First-principles data

Formula; Space group; Case; Theory; Remark; Result
C2N2O; Pbca; -; DFT (LDA); -; mean electron mass 1.10 electron masses
Bi12HfO20; I23; under biaxial strain of +1.2% in the (001) plane; PET-OMAD-S (machine-learned potential); -; "energy relative to the unstrained cell 1.894 meV/atom; mean in-plane stress, positive in tension 1.540 GPa"
La2Cu2Se5; P42/m; -; MACE-MPA-0 (machine-learned potential); -; "elastic constant C44 7.89 GPa; Poisson's ratio (Hill average) 0.400; longitudinal speed of sound in a polycrystal 3.500 km/s; transverse speed of sound in a polycrystal 1.427 km/s; elastic Debye temperature 164.0 K"
Co3Ni; R-3m; under biaxial strain of +3% in the (0001) plane; DFT-r2SCAN; -; net moment 1.55 μB per atom
Ir3Pt4; Imm2; -; SevenNet-0 (machine-learned potential); -; volume 15.3 Å³ per atom
C7H5NS5; P-1; -0.5% axial strain in the [100] direction; r2SCAN+D4; -; computed band gap 1.14 eV
Mg2ZrTaN4; Cmmm; -; r2SCAN+SOC; doubtful: it includes the strain energy of another functional's geometry; energy relative to the P2/m order -26.23 meV/atom
PbSnSeTe; P3m1; -; r2SCAN+rVV10; -; energy of formation -0.28 eV per atom